* A15 Cr₃Ge, Ga_Ge center, substituted fraction x = 1/8: SCAN+rVV10 density of states within about 0.4 eV of the Fermi level 0.716 states/eV per atom
* Y9Al3N2 (P-3m1), neutral N interstitial, 28-atom cell: GGA-PBEsol density of states within about 0.4 eV of the Fermi level 0.509 states/eV per atom